Calculated properties

Q: What does r²SCAN+rVV10 give for Ba<sub>2</sub>MgP<sub>2</sub> [Cmc2<sub>1</sub>]?
A: The density is 3.97 g/cm^3, the energy relative to competing phases is -14 meV atom⁻¹ and the energy of cohesion is 3.88 eV per atom.